Computed values

[r2SCAN molecular dynamics] m-HfO₂(1̄11) surface, modified from bare by replacing O with 2 Br (0.8 nm⁻²), recoil ejection of HfBr from the surface, outward-normal kick to the whole HfBr group incl. shared ligands, 6 Hf-O and 1 Br-Hf bonds to the surface, Hf 2.67 Å below the highest atom, 1.31 nm² cell, 0 K, one trajectory, 20.61 eV recoil: potential energy gain after 14.54 fs = 2.00 eV, potential energy gain after 29.54 fs = 4.22 eV, potential energy gain after 43.29 fs = 5.82 eV, potential energy gain after 60.76 fs = 7.75 eV, potential energy gain after 78.48 fs = 9.33 eV, potential energy gain after 99.48 fs = 10.68 eV
[r2SCAN+rVV10] low-density amorphous SiO₂ network, reaction Si-O + NH3 → Si-NH2 + H-O of one molecule with one Si-O bond, pre-reaction complex at a representative 1.61 Å Si–O bond, attacked Si coordinated by 4 O, leaving O by 2 Si at 146° to that bond (remark: the glass is a bond-switching model; the starting state may be no true minimum): distance of the departing oxygen atom from the attacked silicon atom = 1.61 Å, Si···N separation of the attacked centre and the guest molecule's N = 3.88 Å, interatomic distance between the reacting molecule's N and the migrating H = 1.02 Å, O(leaving)–H(transferred) distance = 5.46 Å